Calculated properties

[r2SCAN meta-GGA] Mn substituting for Cu at the Σ5 (310)[001] symmetric tilt grain boundary in fcc Cu, one Mn atom per 0.20 nm² of boundary, pulled along its normal at 0 K with the lateral lattice held, 40-site bicrystal 3.6 Å across at its narrowest with boundaries 12 Å apart, strain counted from the clean bicrystal's length, tension positive: normal stress (at 18% strain) = 19.0 GPa